Computed values

MgO(100) surface without adsorbates, one impact of a neutral 25 eV Ar atom, incident along the normal, on a line that passes 0.62 Å from O at the top and 1.48 Å from Mg at the top, slab at 0 K, at the moment of the greatest force on the projectile
functional: r2SCAN
remark: not checked against measurements; one trajectory, not a mean
E_pot − E_pot(slab at rest, projectile at ∞): 9.47 eV